Computed values

r2SCAN+rVV10//rev-vdW-DF2 predicts that the reaction MoH(Cp)* → Mo(Cp)* + H* on Mo/Si-terminated tetragonal MoSi2(110) (remark: this method puts whole depositions too far uphill) has a reaction energy with each species adsorbed separately of 0.91 eV.
LDA on r2SCAN+rVV10 geometries predicts that an isolated slab with 6 metal-atom layers built from bulk ferroelectric Pca21 ZrO2 in the (111) orientation (polar axis c, with 1 × (OH⁻ added on the positive face and H⁺ added on the negative face) per 46 Å² cell) (remark: not checked against measurements) has a surface formation energy (mean of both faces, relative to the crystal and free H2O at 0 K) of 1.10 J/m², a relative energy (references: bulk monoclinic P21/c and free H2O, 0 K) of 301.1 meV per cation, a parent bulk phase energy with the monoclinic (P21/c) bulk set to zero of 40.1 meV per cation and a reaction energy ΔE per +/− charge pair deposited on the surfaces of the adsorbate-free slab, with H2O as reactant (negative if downhill) of -2.674 eV.
rev-vdW-DF2 predicts that the band of the C-C stretch of CH bonded to two C and Ru (mixed with the bend of CH bonded to two C and Ru; the 2nd highest in wavenumber of 3 such; one mode per cell) at the reacting site after the step Si-H* + Ru(EtCp)(dmpd) → Si-Ru(EtCp)* + Hdmpd (dmpd = 2,4-dimethylpentadienyl) on H/Si(100)-(2×1) at 1 ML coverage (one H on each dimerized Si) (1.2 nm² cell) (remark: not checked against measurements; the product may have lower forms) has an IR intensity per cell with the field normal to the surface of 0.6 km/mol.
HSE06 on r2SCAN geometries predicts that a Zn atom (bonded to 4 O at 1.88 to 2.12 Å) in Ga-Zn-O in the amorphous phase (Ga:Zn at. ratio 1:1) (defect-free, quenched sample 6) (remark: such values missed their lab check; a learned potential made the glass) has a ⁶⁷Zn NMR quadrupolar coupling parameter C_Q of 26.8 MHz.
r2SCAN meta-GGA gives an Y dopant on a La site in A-type lanthanum(III) oxide (charge 0, atom: O with 1 Y at 2.32 Å and 3 La at 2.35 Å, 2.3 Å from the defect) an O Bader charge q (ground state) of -1.38 e and a change in O Bader charge relative to the perfect crystal of -0.02 e.
HISS gives O-site vacancy in 5:1 In:W amorphous oxide (cation atomic ratio) (remark: a learned potential made the glass; not checked against measurements; single trapped electrons weren't searched, and may be lower in hybrids; leaves out sites that trap nothing; at some sites another trap is over 1 eV lower) a σ[ε(+2/0)], site-to-site of 0.52 eV, a std. dev. of ε(+2/0) across sites, each charge state taken after any hop to lower energy of 0.50 eV and a σ[ε(+2/0)] over sites, both charges kept on one site of 0.50 eV.
r2SCAN+rVV10 predicts that the etch step (*N)2(*NH)Si(NH2) + HCl(g) → (*N)2(*NH)SiCl + NH3(g) (HCl replacing NH2) on a-Si3N4 surface at coverages of 4.3 nm⁻² for NH2 and 4.3 nm⁻² for NH (at the Si that starts bonded to N at 1.71, N at 1.71, N at 1.81 and N at 1.85 Å, whose 1.71 Å bond breaks, 1.16 nm² cell) (remark: a proton is already shared or passed in the adsorbed state; one patch of a glass that a learned potential made; one site of one small amorphous model; the saddle covers only a later part of the step; the surface is metastable, as it has a lower form) has a change in zero-point energy from the adsorbed reactant to the transition state of 0.01 eV.
r2SCAN+rVV10 gives the reaction Si-O + HCl → Si-Cl + H-O of one molecule with one Si-O bond in amorphous phase of MgSiO3 (at one 1.63 Å bond picked for a low transition state, with the attacked Si bonded to 4 O, and the leaving O to 1 Si and 2 Mg at angles of 113° and 127° to the bond) (remark: a learned potential made the glass; other bonds change too; the molecule falls apart with no barrier; the attacked bond doesn't fully break) a ZPE correction to the reaction energy (from the gas-phase molecule and pristine glass) of 0.16 eV.
rev-vdW-DF2 gives the reaction AlH2(N(CH3)3)* → AlH(N(CH3)3)* + H* on Al-terminated D023-ZrAl3(110) (remark: this method missed its lab check) a barrier height from the adsorbed reactant to the transition state of 0.36 eV.
CCSD(T)//ωB97X-D3(BJ) gives the gas-phase ion-pair formation e⁻ + SbH(tBu)2 → SbH(tBu)⁻ + tBu⁺ + e⁻ (remark: not checked against measurements) a thermodynamic threshold (T = 0 K) of 7.62 eV.
rev-vdW-DF2 + harmonic transition-state theory predicts that outward hopping of N atoms at the TiSi(210) surface with Si/Ti termination (axes b < c < a, 1.0 N atoms/nm², from its most stable site up to 2.15 Å deep to that on the surface) (remark: not checked against measurements; a lower route may have been missed) has a log₁₀(k/s⁻¹) at 200 °C of 6.0, a log₁₀(k/s⁻¹) at 300 °C of 7.2 and a log₁₀(k/s⁻¹) at 400 °C of 8.1.
HSE06-D3(BJ)//r2SCAN+rVV10 gives the reaction N-AlMeCl* + H → N-AlMe* + HCl (ligand's removal by a hydrogen atom; following N-H* + AlMe2Cl → N-AlMeCl* + CH4; the grafted Al is bonded to one N and one NH2 of the surface) on AlN(10-10) surface with one NH2 bonded to each topmost Al atom and one H to each topmost N atom (0.93 nm² cell) (remark: not checked against measurements; includes a rearrangement after desorption) a desorption energy of the gaseous byproduct of -0.36 eV.
LAK ΔSCF on r2SCAN geometries gives an In atom (with a share of the trapped electrons; neighbours O at 2.06, 2.20 and 2.30 Å; nearest metal Zn at 2.64 Å; 3.51 Å from the defect) at interstitial H (charge -1; as a hydroxyl; nearest metals Ga at 2.6 Å, Ga at 2.7 Å, In at 2.9 Å, Ga at 3.0 Å and Ga at 3.4 Å) in InGaZnO4 (amorphous) (remark: not checked against measurements; a learned potential made the glass; metals trap two of the electrons, and in HSE06 such forms are almost never as stable as charge +1; includes a lasting rearrangement of the glass; without the cell's charged background, about 0.2 eV higher per unit of positive charge) an In 3d binding energy relative to the average for indium in the defect-free film of -0.17 eV.
r2SCAN meta-GGA predicts that AlN (P63mc) with O on 6.25% of the N sites (3.0×10²¹ cm⁻³) (periodic array of neutral dopants, at the undoped r2SCAN lattice, no spin-orbit coupling) (remark: not checked against measurements; the Fermi level is uncertain; the sampled k-points may miss some valleys) has a Fermi energy measured from the bottom of the conduction band of 1.460 eV.
DD-PBE0 on HSE06 geometries gives a Hf dopant on a Ga site next to a Be dopant on a Ga site in beta-gallia [C2/m] (charge +1, spin 1/2, on the Ga site with 4 O at a mean 1.84 Å and the Ga site with 6 O at a mean 2.00 Å, about C1 symmetry, nucleus: O with 1 Be at 1.61 Å and 2 Ga at 1.83 to 1.95 Å, 2.67 Å from the atom with the most spin) an a_iso(¹⁷O) of -2.69 MHz, an axial component of the ¹⁷O hyperfine tensor, (A∥ − A_iso)/2 of -3.69 MHz, a ¹⁷O quadrupole coupling constant of 5.53 MHz and a spin-up minus spin-down electron count in the atom's Voronoi cell of 0.019 electrons.
harmonic transition-state theory on r2SCAN+rVV10//rev-vdW-DF2 predicts that the reaction N2H4* → NH2NH* + H* on Mo(110) precovered with 1.1 PhMe per nm² (1.75 nm² cell) (remark: the same calculation in rev-vdW-DF2 missed its lab check on clean surfaces' barriers) has a lg(k_fwd/s⁻¹) at 200 °C of 9.1, a lg(k_fwd/s⁻¹) at 300 °C of 9.8, a lg(k_fwd/s⁻¹) at 400 °C of 10.2 and a lg(k_rev/s⁻¹) at 300 °C, site-normalised, unit coverages of -3.5.